Computed values

- ScGa2Al in P4/mmm, spin-orbit: if heavy: r2SCAN resistivity at 300 K of a square wire 8 nm wide in r2SCAN, with any correction for spin-orbit coupling 26.5 μΩ cm
- BiGa2Te2 in R3m: HSE06+D3 magnetic moment 0.0 μB/atom